Simulation summary

## clean NiSi(010) (Pnma setting, b the shortest axis), Br atom (bonded to Si; one of 3 alike) of intact adsorbed SiBr4, adsorbed at an areal density of 0.89/nm²
r2SCAN+rVV10 results
remark: the thin slab distorts; the surface is metastable, as it has a lower form; at best metastable, as a reacted form is lower
bond length Br-Si: 2.19 Å
height above the adsorbate-free surface's top heavy atom: 5.8 Å